First-principles data

Compound & Symmetry & Case & Theory & Remark & Result \\
\hline
amorphous In-Ga-Zn oxide (In:Ga:Zn = 1:4:1) & - & O atom (bonded to 1 In, 1 Ga and 1 Zn; to 1 In and 2 Ga without the defect; 3.16 Å from the defect) at interstitial H (charge -1; as a hydroxyl; nearest metals In at 2.4 Å, Ga at 2.5 Å, Ga at 2.7 Å, In at 2.8 Å and In at 2.8 Å) & LAK on r²SCAN geometries & such values missed their lab check; a learned potential made the glass; metals trap two of the electrons, and in HSE06 such forms are almost never as stable as charge +1; includes a lasting rearrangement of the glass & ¹⁷O NMR quadrupolar coupling parameter C_Q 5.38 MHz \\
a-Ga-Zn-O (cation ratio Ga:Zn = 1:2) & - & O atom (bonded to 4 Zn; 3.02 Å from the defect) at an O vacancy with one H 3.9 Å away (charge -1; as H on metal; the missing O was bonded to 4 Zn; the metals nearest to the vacant site are Zn at 1.6 Å, Zn at 1.8 Å, Zn at 1.9 Å, Zn at 2.1 Å and Zn at 2.9 Å) & DFT-r2SCAN & not checked against measurements; a learned potential made the glass; it may ionize in a larger cell; metals trap two of the electrons, and in HSE06 such forms are almost never as stable as charge +1; without the cell's charged background, about 0.2 eV higher per unit of positive charge; with the core hole its sign may differ & initial-state contribution to the O 1s binding energy shift from the average over O atoms in the defect-free film -0.44 eV; initial-state contribution to the O 1s binding energy shift, referenced to the same atom with no defect present -0.11 eV \\
a-In-Ga-O (cation ratio In:Ga = 1:5) & - & O atom (bonded to 1 In and 2 Ga at 1.82 to 2.52 Å), defect-free, quenched sample 5 & LAK on r²SCAN geometries & such values missed their lab check; a learned potential made the glass; the sign means little, as η is near 1 & ¹⁷O NMR quadrupolar coupling parameter C_Q 5.18 MHz \\
monoclinic ZrO2 & P21/c & N on O's site next to N on O's site, charge +2, spin 1, on the O site with 3 Zr at a mean 2.09 Å and the O site with 3 Zr at a mean 2.09 Å, about C1 symmetry, nucleus: Zr with 5 O at 2.03 to 2.17 Å and 2 N at 2.23 to 2.38 Å, 2.23 Å from the atom with the most spin & DD-PBE0 on HSE06 geometries & the ground state is unsure & local spin population from Voronoi analysis 0.098 electrons \\
pristine aluminum (111) substrate & - & surface Al atom (bonded to 9 Al, and to O of the adsorbate; level with the adsorbate-free surface's top heavy atom; one of 4 alike) beside the adsorbed product of the step O2 → O* + O* (O2 dissociates at its O-O bond), coverage 0.91 per nm² & PBEsol ΔSCF on r²SCAN+rVV10 geometries & its lab check passed, but had no case like this; the product may have lower forms & Al 2p3/2 core-level binding energy relative to EF (calibrated against one experimental peak) 73.07 eV; ΔBE(Al 2p3/2) vs. the substrate peak 0.43 eV \\
WC & P6̄m2 & unsupported Ø 1.86 nm nanowire with [21̄1̄0] axial orientation, made, 76 atoms per repeat, as W38C38 & DFT-r2SCAN & this method missed its lab check on elements' work functions; magnetic here, unlike the bulk, perhaps spuriously & WF 4.82 eV \\
α-quartz SiO₂(101̄0) with 7.6 vicinal silanols per nm² & - & Cl atom (bonded to Hf; 4.6 Å above the adsorbate-free surface's top heavy atom) of intact adsorbed HfCl4, coverage 0.76 per nm² & PBEsol ΔSCF on r²SCAN+rVV10 geometries & its lab check passed, but had no case like this & Cl 2p3/2 core-level binding energy (CLBE, from the surface's pre-adsorption vacuum level, aligned to one measured peak) 204.55 eV \\
pseudomorphic Al0.25Ga0.75N on GaN(0001) & - & N atom (bonded to 4 Ga at 1.88 to 1.99 Å; 2.7 Å from the defect's centre; 4.3 Å into the GaN from the interface at the Ga face (0001) of GaN) at interstitial H (charge +1; 2.4 Å into the GaN from the interface at the Ga face (0001) of GaN) in a stack & HSE06 ΔSCF & atoms' shifts narrowly missed their lab check; one small model of the interface; the alloy is an ordered stand-in & N 1s core-level shift relative to the mean binding energy inside defect-free GaN 0.61 eV \\
amorphous HfO₂ with 2 Br substituted for each O at 0.8 per nm², from the bare surface & - & recoil ejection of Br from the surface, kick along the outward normal to the Br atom, which has 2 Br-Hf bonds to the surface and lies 0.40 Å below the highest atom, 1.19 nm² cell at 0 K, one trajectory after a recoil of 6.696 eV & r²SCAN molecular dynamics & the fragment may still share charge with the slab where its flight was stopped; a learned potential made the glass & normal component of the Br kinetic energy after 116.64 fs 2.04 eV; normal component of the Br kinetic energy after 140.64 fs 1.78 eV \\
aqueous cleavage of the Si-H bond of Si-H at a corner of a ten-atom cage cut from silicon and capped with H, as on a (111) face (a cluster model of silicon) by HF2⁻ with NH4⁺ & - & 3 further explicit waters, etchant at 1 mol/L, its parts already together, an alternative to the lowest path found, associative path & r²SCAN-D4/SMD//B3LYP-D4 & this method missed its lab check & ΔG‡(25 °C, largest rise from reactants or any earlier minimum) 113.0 kJ/mol \\
clean Ge(001)-(2×1) & - & reaction GeH3SiH3(g) → GeH2SiH3* + H* (dissociative adsorption) at neighbouring atoms of two dimers in one row (bare Ge and bare Ge), 2.56 nm² cell & rev-vdW-DF2//r²SCAN+rVV10 & not checked against measurements & E_ads before reaction (negative = bound) -0.52 eV; E(product) − E(separated reactants) -1.27 eV \\
MgO & - & Co substitutional on Mg, charge 0, spin 3/2, about D2h symmetry, nucleus: Co with 6 O at 2.12 to 2.13 Å, part of the defect and with the most spin & r²SCAN on HSE06 geometries & transition-metal guests' couplings missed their lab check; the orbital term is left out, and may be large; in a test radical the isotropic part was over 25% off the all-electron value & ⁵⁹Co Fermi contact coupling constant -146 MHz; b(⁵⁹Co) (defined by A∥ = a + 2b) -30.9 MHz \\
wurtzite AlN with Be on 4.17% of the cation sites and Ti on 4.17% of the cation sites & - & stress-free, one quasi-random Al44Be2Ti2N48 cell & r²SCAN+rVV10 & this method missed its lab check & ion-clamped dielectric constant perpendicular to c 4.38; ε∞,∥ 4.62 \\
Ge atom occupying an Zr site in amorphous Zr₄₁Si₁₁N₄₈ & - & mean over sites & DFT-r2SCAN & not checked against measurements; a learned potential made the glass; some hops differ from the host atom's; sites were chosen for an easy hop of the host's atom & binding energy with an adjacent zirconium vacancy, positive when binding is favorable 0.45 eV \\
amorphous Ga2O3 & - & O atom (bonded to 3 Ga; 2.62 Å from the defect) at an O vacancy holding two H (charge 0; as two H on metals; the missing O was bonded to 3 Ga; nearest metals Ga at 1.8 Å, Ga at 1.9 Å, Ga at 2.0 Å, Ga at 2.8 Å and Ga at 3.2 Å) & HSE06 on r²SCAN geometries & such values missed their lab check; a learned potential made the glass & ¹⁷O NMR quadrupolar coupling parameter C_Q 5.38 MHz \\
gaseous TaF4(OiPr) & - & name: tetrafluoro(isopropoxo)tantalum & binary-encounter-Bethe (BEB) theory on G0W0 levels//ωB97X-D3(BJ) & not checked against measurements & total ionisation cross section σ_ion for 15 eV electrons 0.506 Å²; total ionisation cross section σ_ion for 20 eV electrons 3.72 Å²; total ionisation cross section σ_ion for 30 eV electrons 9.45 Å²; total ionisation cross section σ_ion for 50 eV electrons 15.1 Å²; total ionisation cross section σ_ion for 70 eV electrons 17.2 Å²; total ionisation cross section σ_ion for 100 eV electrons 17.9 Å² \\
amorphous oxide with a metal composition of In:Ga:Zn = 2:1:1 & - & O atom (bonded to 3 In and 1 Ga at 1.89 to 2.62 Å), defect-free, quenched sample 8 & r²SCAN with semicore states & such values missed their lab check; a learned potential made the glass; the sign means little, as η is near 1 & ¹⁷O NMR quadrupolar coupling parameter C_Q -3.91 MHz \\
NbSi₂ & P6₂22 & Ta substitutional on Si & RPBE on r²SCAN geometries & not checked against measurements & solution energy of Ta relative to bulk Ta and bulk Si 1.93 eV \\
zinc-blende-type GaN alloyed with Sr and Zr at cation fractions of 4.17% and 4.17%, respectively & - & stress-free, one quasi-random Ga44Sr2Zr2N48 cell & r²SCAN+rVV10 & not checked against measurements & a-axis length 4.551 Å \\
interstitial F near the interface of Si4O5N2 on Si(001) & - & 0.6 Å into the amorphous Si4O5N2 from interface 2, bonded to 1 Si at charge +1, bonded to 1 Si at charge -1 & TASK & one site in one model; includes a wider rearrangement of the stack; its rebonding leaves an atom further out short of a bond; the defect moves or rebonds away from this site; the same calculation in HSE06 missed its lab check & effective correlation energy U for defect charge q = 0 0.74 eV \\
ordered Mg₀.₅Zn₀.₅Se & P4̄m2 & Cu substitutional on Zn, an ordered alloy & DFT-HSE06 & this method missed its lab check on levels & luminescence band width at 300 K for capture of an electron by the defect with charge 0 0.29 eV \\
cubic diamond (C) & - & substitutional Co atom, charge -2, spin 3/2, about Td symmetry, nucleus: C with 4 C at 1.54 to 1.56 Å, 2.95 Å from the atom with the most spin, mean of 12 alike & DD-PBE0 on HSE06 geometries & - & A_iso(¹³C) 2.36 MHz; dipolar ¹³C hyperfine coupling constant T (A∥ = a_iso + 2T) 0.52 MHz; local spin population from Voronoi analysis 0.010 electrons \\
clean In₀.₅Ga₀.₅As(110) & - & F atom (bonded to Ga of the surface) of reacted ClF3 (split into Cl (on As and In), F (on Ga), F (on In) and F (on Ga and In)), coverage 0.69 per nm² & r²SCAN on r²SCAN+rVV10 geometries & the alloy is an ordered stand-in; other products may be lower & Bader effective charge of fluorine in the ground state -0.75 e; Bader charge of F with the core hole (hole charge included) 0.00 e; increase in the adsorbate's Bader electron population with the core hole (an overestimate of the charge transfer) 0.26 \\
isolated slab with 6 metal-atom layers built from bulk ferroelectric Pca21 Hf₀.₅Zr₀.₅O₂ in the (001) orientation & - & polar axis c, Hf and Zr in alternate planes, 1×2 cell, with 2 × (OH⁻ added on the positive face and H⁺ added on the negative face), doped with 2 Dy for Hf and 1 O vacancy per 53 Å² cell, dopants in the outermost cation layer at the polarization's negative face & one-shot HSE06 on r²SCAN+rVV10 orbitals and geometries & not checked against measurements; includes a lasting rearrangement of the host & solution energy per Dy, taking up bixbyite Dy₂O₃ and giving off monoclinic HfO₂ -0.374 eV per Dy \\
Mg-doped monoclinic Hf₀.₇₅Zr₀.₂₅O₂ (P21/c) with Mg on 6.25% of cation sites and charge-compensating vacancies on 3.12% of O sites & - & stress-free, one quasi-random Hf23Zr7Mg2O62 cell & DFT-HSE06 & - & direction-averaged clamped-strain static permittivity 16.8; smallest principal component of the clamped static dielectric tensor 14.8; intermediate principal low-frequency dielectric constant at constant strain, ionic plus electronic 17.4; highest principal static k value at fixed strain 18.3 \\
hydrogen-covered InN(0001̄) & - & reaction H* + H* → H2(g) (recombinative desorption) at two neighbouring top atoms (N-H and N-H), H on three top atoms in four, 1.30 nm² cell & RPBE//r²SCAN+rVV10 & not checked against measurements & energy change of reaction, final state = separated products 4.49 eV \\
hydroxylated wurtzite ZnO(10-10), with 3.0 terminal OH, 3.0 bridging OH and 3.0 H2O per nm² & - & N atom (in C4H13N2Si; bonded to 2 C and Si) of the adsorbed product of the step O-H* + SiH(NMe2)3 → O-SiH(NMe2)2* + HNMe2, coverage 0.75 per nm² & HSE06 ΔSCF on r²SCAN+rVV10 geometries & not checked against measurements; the product may have lower forms & ΔBE(N 1s) vs. N bonded to 2 C and Si in SiH(NMe2)3(g) -0.45 eV \\
amorphous oxide with a metal composition of In:Ga:Zn = 1:1:2 & - & O atom (bonded to 4 Zn; 3.70 Å from the defect) at interstitial H (charge +1; as a hydroxyl; nearest metals Zn at 2.4 Å, Zn at 2.6 Å, Ga at 2.6 Å, In at 2.8 Å and Ga at 2.8 Å) & LAK on r²SCAN geometries & such values missed their lab check; a learned potential made the glass & ¹⁷O NMR quadrupolar coupling parameter C_Q 1.86 MHz \\
the product complex of the gas-phase ligand exchange IrCl3 + AlH(CH3)2 → IrHCl2 + Al(CH3)2Cl & - & triplet & ωB97X-D3(BJ) & - & MBO(Cl–Al) for the additional bond between reactants 1 and 2 0.94; Hirshfeld charge of the first reactant fragment -0.25 e; summed atomic spin populations Σρ_spin of the reactant 1 fragment 1.91 \\
a-Ga-Zn-O (cation ratio Ga:Zn = 1:1) & - & O atom (neighbours Ga at 1.87 Å (which has 5 O), Ga at 1.91 Å (3 O), Zn at 1.98 Å (4 O); 2.33 Å from the defect) at an O vacancy holding one H (charge 0; as H on metal; the missing O was bonded to 2 Ga and 2 Zn; nearest metals Ga at 1.7 Å, Ga at 1.9 Å, Zn at 2.2 Å, Zn at 2.4 Å and Zn at 3.5 Å) & DFT-r2SCAN & not checked against measurements; a learned potential made the glass; this form is never the stable one in HSE06 & Fermi contact coupling A_iso of ¹⁷O -43.1 MHz; ¹⁷O HFC tensor principal value of least magnitude -32.4 MHz; intermediate-magnitude principal component of the oxygen-17 hyperfine interaction -32.6 MHz; ¹⁷O HFC tensor principal value of greatest magnitude -64.5 MHz \\
4H-SiC & P63mc & Ga on Si's site next to Mg on Si's site, in its lowest form at each charge & DFT-HSE06 & the spin is unsure; not checked against measurements & lowest principal elastic dipole moment at charge -1 and EF = Ev (positive sign: defect expands the lattice) 15.2 eV; elastic dipole tensor, middle principal component, q = -1, EF at VBM, positive if the defect expands the lattice 15.5 eV; highest principal component of the elastic dipole tensor, P_max (charge state -1, Fermi level at the valence band maximum, positive for expansion of the host) 21.4 eV \\
bare Cu(111) & - & O atom (bonded to C; O-C 1.14 Å; one of 2 alike) of intact adsorbed Co2(CO)8, coverage 1.14 per nm² & r²SCAN on r²SCAN+rVV10 geometries & at best metastable, as a reacted form is lower & Bader effective charge of oxygen in the ground state -1.11 e \\